At the a learned potential, on slabs that it relaxed and DFT didn't level, Al6 Ba4 O13 (I4̄3m, No. 217) shows an area-weighted surface energy of the Wulff shape (MLIP-relaxed slabs, no DFT relaxation) of 1.35 J/m², a percentage area of the dominant form in the equilibrium habit, from slabs optimised with a machine-learned interatomic potential and not DFT of 40 %, an equilibrium crystal shape (ECS) flatness (slabs relaxed by ML potential, not DFT) of 1, a Wulff shape elongation (MLIP-relaxed slabs, no DFT relaxation) of 1 and an ECS sphericity from MLFF-relaxed slabs without DFT relaxation of 0.98.